According to optB88-vdW//r²SCAN+rVV10, the reaction [C4H10Si]H* + MoCl5 → [C4H10Si]MoCl4* + HCl at a full inhibitor layer of butylsilane (bound by SiH3(nBu) → SiC4H11* + ½ H2; 5.6 per nm²), less one molecule per cell, on pristine TiN(100) (1.78 nm² cell) (remark: not checked against measurements; other bonds change too) has a reaction energy (from the separated reactants to the separated products) of 0.57 eV.
According to optB88-vdW//r²SCAN+rVV10, the reaction HfCp(NMe2)3 → Hf(C5H5)(NMe2)2* + NMe2* (opening one of the surface's Si-O bonds; HfCp(NMe2)3 = (cyclopentadienyl)tris(dimethylamido)hafnium) on SiO2(101) (α-cristobalite, 4.9 Si-H/nm²) (1.63 nm² cell) (remark: not checked against measurements) has a reaction energy (from the separated reactants to the adsorbed products) of -0.12 eV.
According to r²SCAN+rVV10, the reaction [C6H5N]H* + CoCp(CO)2 → [C6H5N]Co(CO)2* + CpH (CoCp(CO)2 = dicarbonyl(cyclopentadienyl)cobalt) at a full inhibitor layer of aniline (bound by aniline → C6H6N* + ½ H2; 2.0 per nm²), less one molecule per cell, on clean (0001) facet of Co (1.47 nm² cell) (remark: not checked against measurements; a structure isn't fully relaxed; other bonds change too) has a reaction energy (from the separated reactants to the separated products) of -0.59 eV.
At the rev-vdW-DF2//r²SCAN+rVV10 level, the reaction SiH3(NSi2H6) → SiH2(NSi2H6)* + H* at a full inhibitor layer of aniline (bound by aniline → C6H6N* + ½ H2; 2.7 per nm²), less one molecule per cell, on bare W(110) (1.48 nm² cell) (remark: not checked against measurements) shows a reaction energy (from the separated reactants to the adsorbed products) of -4.12 eV.
At the r²SCAN+rVV10 level, the reaction Ru(tmm)(CO)3 → Ru(tmm)(CO)2* + CO* (Ru(tmm)(CO)3 = tricarbonyl(trimethylenemethane)ruthenium) at a full inhibitor layer of benzenethiol (bound by PhSH → C6H5S* + ½ H2; 1.9 per nm²) on clean (0001) facet of Ru (1.57 nm² cell) (remark: not checked against measurements; the inhibitors move aside, over an unknown barrier) shows a reaction energy (from the separated reactants to the adsorbed products) of -0.87 eV.
At the r²SCAN+rVV10 level, the reaction MoO2Cl2 → MoO2Cl* + Cl* at a full inhibitor layer of aniline (bound by aniline → C6H6N* + ½ H2; 3.7 per nm²) on clean (110) facet of Cu (1.08 nm² cell) (remark: not checked against measurements; includes a rearrangement of the surface; the inhibitors move aside, over an unknown barrier) shows a reaction energy (from the separated reactants to the adsorbed products) of -2.14 eV.
According to r²SCAN+rVV10, the reaction O-[C5H5N]* + MoO2Cl2 → O-MoOCl2(O[C5H5N])* at a full inhibitor layer of pyridine (bound by pyridine → C5H4N* + H*; 2.0 per nm²), less one molecule per cell, on native oxide of molybdenum, modeled as amorphous MoO3 with 4.1 OH per nm² (1.46 nm² cell) (remark: not checked against measurements; one patch of a glass that a learned potential made) has a reaction energy (from the separated reactants to the adsorbed products) of -0.15 eV.
According to r²SCAN+rVV10, the reaction Ru(EtCp)2 → Ru(EtCp)* + EtCp* (Ru(EtCp)2 = bis(ethylcyclopentadienyl)ruthenium) on pristine NiAl(110) (0.92 nm² cell) (remark: not checked against measurements) has a reaction energy (from the separated reactants to the adsorbed products, with the surface annealed) of -0.51 eV.
At the r²SCAN+rVV10 level, the reaction O-[C3H9Si]* + ZrCp(NMe2)3 → O-Zr(C5H5)(NMe2)2* + [C3H9Si]NMe2 (ZrCp(NMe2)3 = (cyclopentadienyl)tris(dimethylamido)zirconium) at a full inhibitor layer of (dimethylamino)trimethylsilane (bound by SiMe3(NMe2) + H* → SiC3H9* + C2H7N; 2.5 per nm²) on amorphous HfO2 with 6.7 OH per nm² (1.19 nm² cell) (remark: not checked against measurements; a spectator ligand has slipped on or left its metal; one patch of a glass that a learned potential made) shows a reaction energy (from the separated reactants to the adsorbed products) of 0.87 eV.
At the rev-vdW-DF2//r²SCAN+rVV10 level, the reaction N-H* + Ru(EtCp)2 → N-Ru(EtCp)* + EtCpH (Ru(EtCp)2 = bis(ethylcyclopentadienyl)ruthenium) at a full inhibitor layer of 1,2-ethanedithiol (bound by ethanedithiol + NH2* → C2H5S2* + NH3; 3.4 per nm²), less one molecule per cell, on amorphous Si3N4 film surface with NH2 and NH site densities of 4.3 and 4.3 nm⁻², respectively (1.16 nm² cell) (remark: not checked against measurements; its edge-sharing tetrahedra may be unusually reactive; one patch of a glass that a learned potential made; the reference layer relaxed to a lower form; the slab has a lower form) shows a reaction energy (from the separated reactants to the adsorbed products) of 1.41 eV.
According to r²SCAN+rVV10, the reaction Si-H* + HfCp(NMe2)3 → Si-Hf(C5H5)(NMe2)2* + HNMe2 (HfCp(NMe2)3 = (cyclopentadienyl)tris(dimethylamido)hafnium) on dimerized Si(100)-(2×1) slab bearing one NH2 per dimer along one side of the row and one H per dimer along the other (1.18 nm² cell) (remark: not checked against measurements) has a reaction energy (from the separated reactants to the adsorbed products) of -0.16 eV, a reaction energy (from the separated reactants to the separated products) of 0.10 eV and a desorption energy of the gaseous product of 0.26 eV.
At the r²SCAN+rVV10 level, the reaction RuCp2 → C10H9Ru* + H* (by C-H scission; RuCp2 = bis(cyclopentadienyl)ruthenium) on Ru(0001) surface covered by disordered RuO2 with 3.8 OH/nm² (Ru native-oxide model) (1.57 nm² cell) (remark: not checked against measurements; one patch of a glass that a learned potential made) shows a reaction energy (from the separated reactants to the adsorbed products, with the surface annealed) of -0.82 eV.
According to optB88-vdW//r²SCAN+rVV10, the reaction Ru(C5H5)* + H2 → RuH* + CpH on O-Ru(C5H5)*-bearing amorphous Al2O3 (7.2 OH per nm²) from O-H* + Ru(C5H5)2 → O-Ru(C5H5)* + C5H6 (1.11 nm² cell) (remark: not checked against measurements; one patch of a glass that a learned potential made; the slab has a lower form) has a reaction energy (from the separated reactants to the adsorbed products) of 0.28 eV, a reaction energy (from the separated reactants to the separated products) of 3.84 eV, a reaction energy (from the separated reactants to the separated products, with the surface annealed) of 3.31 eV and a desorption energy of the gaseous product of 3.57 eV.
According to rev-vdW-DF2//r²SCAN+rVV10, the reaction MoO2Cl2 → MoO2Cl* + Cl* at a full inhibitor layer of acetic acid (bound by AcOH → C2H3O2* + ½ H2; 7.2 per nm²) on bare Pt(111) (1.67 nm² cell) (remark: not checked against measurements; includes a rearrangement of the surface; the inhibitors move aside, over an unknown barrier) has a reaction energy (from the separated reactants to the adsorbed products) of -0.54 eV.
At the optB88-vdW//r²SCAN+rVV10 level, the reaction MoF6 → MoF5* + F* at a full inhibitor layer of 3-hexyne (bound by hexyne → C6H9* + ½ H2; 3.3 per nm²) on clean (110) facet of Mo (1.54 nm² cell) (remark: not checked against measurements) shows a reaction energy (from the separated reactants to the adsorbed products) of -1.80 eV.
According to HSE06-D3(BJ)//r²SCAN+rVV10, the reaction aniline → NHPh* + H* (by N-H scission) on Ge(100)-2×1:H, with a single H on every dimer atom (1.28 nm² cell) (remark: not checked against measurements) has a reaction energy (from the separated reactants to the adsorbed products, with the surface annealed) of -0.05 eV.
At the HSE06-D3(BJ)//r²SCAN+rVV10 level, the reaction Ru(tmm)(CO)3 → Ru(tmm)(CO)2* + CO (Ru(tmm)(CO)3 = tricarbonyl(trimethylenemethane)ruthenium) at a full inhibitor layer of ethanol (bound by EtOH + OH* → C2H5O* + H2O; 4.5 per nm²) on hydroxylated monoclinic ZrO2(-111) with 4.5 bridging OH nm⁻² (1.33 nm² cell) (remark: not checked against measurements; other bonds change too) shows a reaction energy (from the separated reactants to the adsorbed products) of 2.48 eV and a reaction energy (from the separated reactants to the separated products) of 1.48 eV.
According to optB88-vdW//r²SCAN+rVV10, the reaction O-H* + HfCl4 → O-HfCl3* + HCl at a full inhibitor layer of bis(dimethylamino)dimethylsilane (bound by SiMe2(NMe2)2 + H* → SiC4H12N* + C2H7N; 1.4 per nm²), less one molecule per cell, on Cu2O(100) model of the Cu native oxide, with 5.6 bridging OH sites per nm² (1.43 nm² cell) (remark: not checked against measurements) has a reaction energy (from the separated reactants to the separated products) of -0.91 eV.
At the optB88-vdW//r²SCAN+rVV10 level, the reaction O-H* + MoO2Cl2 → O-MoO2Cl* + HCl on Si0.5Ge0.5(100), with OH on each dimer's Si and H on its Ge, on alternate sides of the row (1.22 nm² cell) (remark: not checked against measurements; one random arrangement of the alloy) shows a reaction energy (from the separated reactants to the adsorbed products) of -0.60 eV, a reaction energy (from the separated reactants to the separated products) of -0.47 eV and a desorption energy of the gaseous product of 0.13 eV.
According to rev-vdW-DF2//r²SCAN+rVV10, the reaction MoCl5 → MoCl4* + Cl* on bare cubic TaN(100), distorted (1.54 nm² cell) (remark: not checked against measurements; a structure isn't fully relaxed; its electronic state is in doubt; the ideal slab's distortion is peculiar to this cell) has a reaction energy (from the separated reactants to the adsorbed products) of -7.67 eV.
At the rev-vdW-DF2//r²SCAN+rVV10 level, the reaction aniline → C6H6N* + H* (by C-H scission) on CoSi2(111) (bare, Si-Co-Si termination) (1.10 nm² cell) (remark: not checked against measurements) shows a reaction energy (from the separated reactants to the adsorbed products, with the surface annealed) of -0.67 eV.
At the rev-vdW-DF2//r²SCAN+rVV10 level, the reaction HfCl4 → HfCl3* + Cl* at a full inhibitor layer of aniline (bound by aniline + OH* → C6H6N* + H2O; 4.9 per nm²), less one molecule per cell, on OH-terminated wurtzite ZnO(0001) with a bridging hydroxyl density of 5.6 nm⁻² (1.44 nm² cell) (remark: not checked against measurements; a product has no bond to the surface, and might desorb; a surface atom is drawn up, over an unknown barrier; other bonds change too; the polar slab has an unscreened field) shows a reaction energy (from the separated reactants to the adsorbed products) of -1.36 eV.
According to ωB97M-V//r²SCAN+rVV10, the reaction Si-H* + Mo(PhEt)2 → Si-Mo(PhEt)(PhEt·H)* (Mo(PhEt)2 = bis(ethylbenzene)molybdenum) on (0001) face of 4H-SiC with a single hydrogen atom on every outermost silicon (0.98 nm² cell) (remark: not checked against measurements; a structure isn't fully relaxed; on the hexagonally stacked one of this polytype's two terraces; other bonds change too) has a reaction energy (from the separated reactants to the adsorbed products) of 2.28 eV.
According to optB88-vdW//r²SCAN+rVV10, the reaction [C4H9S]* + MoO2Cl2 → Cl* + [C4H9S]MoO2Cl at a full inhibitor layer of butanethiol (bound by BuSH → C4H9S* + H*; 4.4 per nm²), less one molecule per cell, on clean (010) surface of orthorhombic NiSi (Pnma, b < a and b < c) (1.13 nm² cell) (remark: not checked against measurements; other bonds change too; the reference layer relaxed to a lower form; the slab has a lower form) has a reaction energy (from the separated reactants to the adsorbed products) of -0.55 eV and a reaction energy (from the separated reactants to the separated products) of 0.38 eV.